First-principles data

Mg4SSeTe2 (space group Pm), Br-for-Se substitution, 1 in 4
functional: MACE-MPA-0 (machine-learned potential)
substitution energy: 0.32 eV

Si6Ge3CSn2 (space group P1), As substituting for Ge (next to 1 Ge, 1 Si and 2 Sn), 1 in 12
functional: SevenNet-l3i5 (machine-learned potential)
substitution energy: -0.17 eV

CMoN2Nb2 (space group P-6m2), In-for-Mo substitution, 1 in 4
functional: GGA-PBE
substitution energy: 3.82 eV

rock-salt CdS (space group Fm-3m), Zn-for-Cd substitution, 1 in 16
functional: r²SCAN
substitution energy: 0.26 eV

As2Te3 (space group C2/m), I-for-Te substitution (site 2 of 3), 1 in 18
functional: MACE-MPA-0+D3(BJ) (machine-learned potential)
substitution energy: -0.45 eV

Ga2Te5 (space group I4/m), Sn-for-Ga substitution, 1 in 8
functional: SevenNet-0 (machine-learned potential)
substitution energy: 0.42 eV

Ge7Si (space group P3m1), Sb-for-Si substitution (site 2 of 2), 1 in 6
functional: PET-OMAD-S (machine-learned potential)
substitution energy: 0.64 eV

AlInS3 (space group R32), Ge-for-Al substitution, 1 in 6
functional: GGA-PBEsol
substitution energy: 2.52 eV

SiGe (space group P3m1), Sb substituting for Ge (site 1 of 3), 1 in 12
functional: r²SCAN
remark: doubtful: it includes the strain energy of another functional's geometry
substitution energy: 1.07 eV

TiTaAl6 (space group P4/mmm), Sn substituting for Al (next to 8 Al, 2 Ta and 2 Ti), 1 in 24
functional: GGA-PBEsol
substitution energy: 0.53 eV

BaFe2PAs (space group I4mm), Cs substituting for Ba, 1 in 5
functional: GGA-PBEsol
substitution energy: 1.84 eV

AlB4N4P (space group R3m), Si-for-B substitution (site 4 of 4), 1 in 16
functional: GGA-PBE
substitution energy: 4.31 eV